Computed values

CO/Si(100)-(2×1) with OH and H on opposite ends of each dimer and every OH on the same side of the row, coverage 0.85 × 10¹⁴ cm⁻², molecular state by HSE06-D3//r2SCAN+rVV10 (remark: not checked against measurements; at best metastable, as a reacted form is lower in r2SCAN+rVV10) → adsorption energy (negative if bound) -0.24 eV
CO on hydroxylated monoclinic HfO2(001) with 7.6 bridging OH per nm², coverage 0.95 × 10¹⁴ cm⁻², molecular state by rev-vdW-DF2//r2SCAN+rVV10 (remark: not checked against measurements) → adsorption energy (negative if bound) -0.37 eV
CH3Cl adsorbed on α-cristobalite SiO2(101) with 4.9 single silanols per nm², coverage 0.61 per nm², intact by RPBE-D3//r2SCAN+rVV10 (remark: the same calculation in r2SCAN+rVV10 missed its lab check) → adsorption energy (negative if bound) -0.35 eV
SiH4 adsorbed on the hydroxylated (0001) surface of α-Al2O3 carrying 5.1 terminal and 5.1 bridging OH per nm², coverage 0.73 × 10¹⁴ cm⁻², molecular state by RPBE-D3//r2SCAN+rVV10 (remark: not checked against measurements) → adsorption energy (negative if bound) -0.26 eV